Computed values

crystal & symmetry & theory & remark & mixing enthalpy with respect to Cmmm TiRuO4 and Cmmm TiTaO4 [meV per atom] \\
\hline
orthorhombic O8RuTaTi2 & Immm & GGA-PBEsol & doubtful: the cell and its end members may not have kept one structure & -84.90 \\